Co5LaP3 (Cmcm), neutral phosphorus vacancy, 8f position, fractional coordinates 0, 0.38, 0.54, phosphorus-rich environment; r2SCAN meta-GGA; E_form 3.93 eV
delafossite AgScO2 (R-3m), neutral Ag vacancy, Ag-rich; r2SCAN meta-GGA; E_form 1.77 eV
TiTa3C4 (Pm-3m), neutral Ta vacancy, Ta-rich; r2SCAN meta-GGA; E_form 4.67 eV
lacunar spinel Nb4GaS8, neutral niobium vacancy, at the Nb-rich extreme; r2SCAN meta-GGA; E_form 3.26 eV
Ba3InB3O9 (R-3), neutral boron vacancy, at the B-rich extreme; r2SCAN meta-GGA; E_form 9.18 eV
2H-GaP, neutral gallium vacancy, at the Ga-rich extreme; r2SCAN meta-GGA; E_form 4.66 eV
Zn13La (Fm-3c), neutral zinc vacancy, Wyck. 8b, frac. coords. 0 0 0, Zn-rich environment; r2SCAN meta-GGA; E_form -0.22 eV
Al14Ca11O32 (C2), neutral aluminum vacancy, Al-rich chemical potential, lattice site 4c, frac. coords. [0.23, 0.88, 0.21]; r2SCAN meta-GGA; E_form 11.37 eV
4H-Ag, neutral monovacancy, 2a site (0, 0, 0), Ag-rich conditions; r2SCAN meta-GGA; E_form 0.84 eV; vs measured: Ag (Fm-3m): vacancy formation energy 1.09 eV (near the melting point, equilibrium measurements)
Pd2Mn (Pnma), neutral palladium vacancy, Pd-rich chemical potential, lattice site 4c, frac. coords. [0.1, 0.25, 0.76]; r2SCAN meta-GGA; E_form 1.63 eV
CaV3O7 (Pnma), neutral O vacancy, site 4c at 0.44 0.25 0.69, O-rich; r²SCAN+U; E_form 4.49 eV
MoN (P63/mmc), neutral Mo vacancy, site 2a at 0 0 0, Mo-rich; r2SCAN meta-GGA; E_form -0.56 eV